1. Ba3Cu2Pt7 (R-3m): r2SCAN ωp 2.67 eV, root mean square (RMS) electron velocity on the Fermi surface 3.69 ×10⁵ m/s, electrical resistivity times electron MFP 27.7 ×10⁻¹⁶ Ω m², ħω_p,min 1.74 eV, maximum plasma frequency 3.03 eV, figure of merit ρλ along the optimal transport axis 22.4 ×10⁻¹⁶ Ω m²